| crystal | case | theory | force pulling the Ti back (at 106.56 fs) [eV/Å] | force pulling the Ti back (at 137.43 fs) [eV/Å] |
|---|---|---|---|---|
| O-substituted TiN(100) (1.4 O per nm² on N sites), initially bare | recoil ejection of Ti from the surface, Ti kicked along the outward surface normal with 8.854 eV, bonded by 4 Ti-N and 1 Ti-O bonds, 0.20 Å beneath the topmost atom, 0.71 nm² supercell, T = 0 K, single trajectory | r²SCAN molecular dynamics | 0.55 | 0.31 |